Calculated properties

Q: What does B3LYP-D4/C-PCM give for intermediate II of the aqueous-phase, NH$_{3}$-assisted hydrolysis of Si–Ge in Si(GeH$_{3}$)$_{3}$–GeH$_{3}$ (SiGe cluster) (3 further explicit waters, etchant at 1 mol/L, associative path; at this point: with the bond broken and a new group on the center)?
A: The Si–Ge_LG distance (LG: leaving group) is 4.260 Å, the silicon–oxygen distance in the new bond is 1.683 Å and the new bond–leaving group bond angle is 43 °.

Q: What does B3LYP-D4/C-PCM give for the second transition state in the aqueous oxidation of the Si-Ge bond of Si(OH)F2-GeH3 (a cluster model of SiGe) by peracetic acid (3 further explicit waters, etchant at 1 mol/L, multistep oxidation; at this point: Ge-O forms, Si-Ge breaks and O-O breaks)?
A: The Si–Ge_LG distance (LG: leaving group) is 2.486 Å and the abs(ν$_{imag}$) is 458 cm⁻¹.

Q: What does B3LYP-D4/C-PCM give for the second transition state in the aqueous oxidation of the Si-Ge bond of Si(OH)2-Ge on an edge of a ten-atom cage cut from silicon and capped with H, as on a (100) face, with Si elsewhere (a cluster model of SiGe) by HO2⁻ (3 further explicit waters, etchant at 1 mol/L, multistep oxidation; at this point: Ge-O forms, Si-Ge breaks, O-O breaks and H transfer)?
A: The Si–Ge_LG distance (LG: leaving group) is 2.856 Å and the abs(ν$_{imag}$) is 312 cm⁻¹.

Task: estimate the B3LYP-D4/C-PCM result for the third transition state in the aqueous oxidation of the Si-Ge bond of SiH2(OH)-GeH3 (a cluster model of SiGe) by H2O2 with F⁻ (3 further explicit waters, etchant at 1 mol/L, its parts already together, multistep oxidation; at this point: Ge-O forms, Si-Ge breaks, O-O breaks and H transfer).
Answer: Si–Ge_LG distance (LG: leaving group) 2.567 Å and abs(ν$_{imag}$) 463 cm⁻¹

Task: estimate the B3LYP-D4/C-PCM result for intermediate IM2 in the Si-Ge bond-breaking reaction of OH⁻(aq) with the SiGe model cluster SiF$_{3}$-Ge(GeH$_{3}$)$_{3}$ (3 further explicit waters, etchant at 1 mol/L, associative path; at this point: with the bond broken and a new group on the center).
Answer: Si–Ge_LG distance (LG: leaving group) 4.074 Å, silicon–oxygen distance in the new bond 1.581 Å and new bond–leaving group bond angle 80 °

Q: What does B3LYP-D4/C-PCM give for the first intermediate in the aqueous oxidation of the Si-Ge bond of SiF3-Ge(SiH3)3 (a cluster model of SiGe) by peracetic acid (3 further explicit waters, etchant at 1 mol/L, multistep oxidation; at this point: adduct)?
A: The Si–Ge_LG distance (LG: leaving group) is 2.413 Å, the silicon–oxygen distance in the new bond is 1.774 Å and the new bond–leaving group bond angle is 84 °.